DFT results

1. rhombohedral Tl<sub>2</sub>CdPbBr<sub>6</sub> (space group R3): DFT-PBEsol (remark: doubtful) reciprocal of the direction-averaged inverse hole effective mass 1.083 mₑ